Computed values

crystal	case	theory	remark	result
bare Ti(0001) substrate	ordered monolayer of the amine C12H27N (R-NH2 → RNH2*, R = dodecyl)	r2SCAN+rVV10 on rev-vdW-DF2 geometries	this kind of calculation missed its lab check; r2SCAN+rVV10's magnetism here may be an artefact; at one density or more, without spin, though the layer may be magnetic	grafting density σ with minimum energy per molecule (σ = 3.85, 4.49 or 5.39) 3.85 molecules/nm²
In-on-Al substitutional defect near the amorphous Al2O3/amorphous In3GaZn2O8 heterointerface	z = 0.3 Å into a-Al2O3 (z = 0 at interface 1), bonding neighbors: 4 O	HSE06	one site in one model	net spin moment, q = 0 0.00 μ_B; length of the shortest bond formed by the In atom, with O, charge state 0 1.997 Å; IAO charge on the indium atom (q = 0) 1.30 e
amorphous phase of In-Ga-Zn-O with 1:4:1 cation stoichiometry	O atom (bonded to 1 In, 1 Ga and 1 Zn; 3.26 Å from the defect) at an O vacancy holding two H (charge +2; as one H on metal and a hydroxyl; the missing O was bonded to 1 In, 1 Ga and 1 Zn; nearest metals Ga at 2.1 Å, Zn at 2.2 Å, In at 2.7 Å, Ga at 2.8 Å and Zn at 3.1 Å)	HSE06 on r2SCAN geometries	such values missed their lab check; a learned potential made the glass	nuclear quadrupole coupling constant C_Q of ¹⁷O 5.24 MHz
reaction Zr(CH3O)(MeCp)2(CH3)* → Zr(cyclo[C(CH2)CHCHCHCH])(CH3O)(MeCp)(CH3)* + H* on Si-terminated ZrSi2(021) (axes c < a < b)	-	optB88-vdW//rev-vdW-DF2	this method puts whole depositions too far uphill	reaction energy for separately adsorbed reactants and products -0.09 eV